First-principles data

Crystal	Method	Remark	Activation barrier from the adsorbed reactant [eV]	Energy of the transition state relative to the gas-phase reactant [eV]
*AlH₂(CH₃) → *AlH(CH₃) + *H on Ni₂Al₃(101̄1) (Al-terminated)	rev-vdW-DF2	this method missed its lab check	0.29	-2.01